Crystal  Case  Functional  Remark  d(B–C) between the attacked and leaving atoms [Å]  Internuclear distance r between the attacked boron and the bromine of the attacking molecule [Å]  Distance between the Br of the molecule and the transferred H [Å]  r(leaving C···transferred H) [Å]
amorphous SiBCN with 8% H (modelled as Si28B24N54C8H10)  reaction B-C + HBr → B-Br + H-C of one molecule with one B-C bond, at one 1.63 Å bond picked for a low transition state, with the attacked B bonded to 2 N and 1 C, and the leaving C to 3 B and 1 Si at angles of 99°, 117° and 120° to the bond, in the product  r2SCAN+rVV10  the glass is a bond-switching model; the molecule splits at another bond first  2.87  1.97  2.84  1.10